Computed values

Ca5Si3F [I4/mcm] by HSE06 => calculated band gap 0.00 eV
MnPdS2 [R-3m] by HSE06 => calculated band gap 0.00 eV
LaNiRhGaAs [P4/nmm] by r2SCAN => calculated band gap 0.00 eV
CrRhO4 [No. 65] by HSE06 => calculated band gap 0.00 eV
InSbSe [No. 8] by HSE06 => calculated band gap 1.10 eV
NaSnVCl6 [No. 163] by r²SCAN+U+rVV10 => calculated band gap 1.08 eV
C15H20O2 [No. 9] by HSE06 => calculated band gap 5.03 eV
GdV6Sn6 [No. 191] by r2SCAN => calculated band gap 0.00 eV
Cs3TcH8 [No. 121] by HSE06 => calculated band gap 3.17 eV
Tl3CeY2Se6 [C2/m] by r²SCAN+rVV10 => calculated band gap 0.96 eV
Rb3K4LiCl8 [No. 12] by r²SCAN+rVV10 => calculated band gap 5.50 eV
ZnFeVO4 [C2/m] by HSE06 => calculated band gap 1.77 eV
Bi2MgTe4 [No. 166] by HSE06 => calculated band gap 1.22 eV
Y2O2Se [I4/mmm] by r2SCAN => calculated band gap 2.62 eV
Na2ZnO2 [No. 14] by HSE06 => calculated band gap 3.12 eV
TlZn2F5 [No. 63] by HSE06 => calculated band gap 4.54 eV